First-principles data

Task: estimate the r2SCAN+rVV10 result for the (010) surface of NbWSe4 (Pmmn).
Answer: electron work function 5.58 eV

Q: What does r2SCAN meta-GGA give for Cu2P2Y (10-13) (P-3m1, No. 164)?
A: The electron work function is 4.85 eV.

Q: What does r2SCAN meta-GGA give for Ir5Ti6V (132) (Cmmm, No. 65)?
A: The electron work function is 4.48 eV.

Q: What does r2SCAN+rVV10 give for the (10-1) surface of Ba5YO6 (C2/m)?
A: The electron work function is 2.61 eV.

Q: What does r2SCAN meta-GGA give for Co3Ga4Mn (110) (P4/mmm, No. 123)?
A: The electron work function is 4.73 eV.

Q: What does r2SCAN meta-GGA give for the (150) surface of CePtSi2 (Cmcm)?
A: The electron work function is 3.92 eV.

Task: estimate the r2SCAN meta-GGA result for the (211) surface of PdIn (Pm-3m).
Answer: electron work function 4.49 eV

Task: estimate the r2SCAN meta-GGA result for B2Ta3 (301) (P4/mbm, No. 127).
Answer: electron work function 4.18 eV

Task: estimate the r2SCAN meta-GGA result for the (312) surface of Zr2Ir (I4/mcm).
Answer: electron work function 3.82 eV

Q: What does r2SCAN meta-GGA give for Ag3Zr2 (001) (P4/nmm, No. 129)?
A: The electron work function is 4.39 eV.

Task: estimate the r2SCAN meta-GGA result for AlTa (111) (Cmmm, No. 65).
Answer: electron work function 4.65 eV

Task: estimate the r2SCAN meta-GGA result for BTa2 (001) (I4/mcm, No. 140).
Answer: electron work function 5.13 eV

Q: What does DFT (PBEsol) give for Be4Ru (130) (Cmcm, No. 63)?
A: The electron work function is 4.80 eV.

Task: estimate the r2SCAN meta-GGA result for Fe4Mn (015) (Fmmm, No. 69).
Answer: electron work function 3.74 eV

Task: estimate the r2SCAN meta-GGA result for AuCaP (10-12) (P6_3/mmc, No. 194).
Answer: electron work function 3.35 eV

Q: What does r2SCAN meta-GGA give for the (10-10) surface of Ti4SiC2 (P63/mmc)?
A: The electron work function is 3.64 eV.

Task: estimate the r2SCAN meta-GGA result for Ag3MgSn (131) (Cmcm, No. 63).
Answer: electron work function 4.10 eV

Task: estimate the r2SCAN meta-GGA result for Al3MgNi (001) (P2_1/m, No. 11) (spin-unpolarized).
Answer: electron work function 3.95 eV

Q: What does r2SCAN meta-GGA give for the (112) surface of HfTiSb (I4/mmm)?
A: The electron work function is 3.95 eV.

Task: estimate the r2SCAN meta-GGA result for CaPdZn (201) (Pnma, No. 62).
Answer: electron work function 3.18 eV

Task: estimate the r2SCAN meta-GGA result for CuAl2-type BFe2 (312).
Answer: electron work function 4.44 eV
Experimentally, BFe2 (I4/mcm) has a work function of 3.3 eV.

Task: estimate the r2SCAN meta-GGA result for Au5Pd4 (100) (I4/mmm, No. 139).
Answer: electron work function 5.15 eV

Task: estimate the r2SCAN meta-GGA result for N2Sn3Sr9 (01-12) (P-3m1, No. 164).
Answer: electron work function 2.28 eV

Q: What does r2SCAN meta-GGA give for the (111) surface of La2InTe (Cmcm)?
A: The electron work function is 3.13 eV.

Q: What does r2SCAN meta-GGA give for SnTe4Y5 (001) (I4/m, No. 87)?
A: The electron work function is 3.12 eV.

Task: estimate the r2SCAN meta-GGA result for B2Fe5 (111) (Cmmm, No. 65).
Answer: electron work function 4.96 eV

Task: estimate the r2SCAN meta-GGA result for As2NbNi (102) (Pnma, No. 62) (spin-unpolarized).
Answer: electron work function 4.79 eV

Task: estimate the r2SCAN meta-GGA result for Ge2Mn6Sn4Tb (10-11) (P6/mmm, No. 191).
Answer: electron work function 4.43 eV

Task: estimate the r2SCAN meta-GGA result for the (110) surface of Ca2Zn2Si3 (Cmcm).
Answer: electron work function 2.48 eV

Task: estimate the r2SCAN meta-GGA result for CuSb (10-10) (P6_3/mmc, No. 194).
Answer: electron work function 4.47 eV

Task: estimate the r2SCAN meta-GGA result for the (211) surface of MgRu4Si3 (Im-3m).
Answer: electron work function 4.38 eV

Task: estimate the r2SCAN+rVV10 result for Tb (21-30) (P6_3/mmc, No. 194).
Answer: electron work function 3.11 eV
When Tb (hcp, P63/mmc) is measured, the work function is 3.09 eV (photoelectric).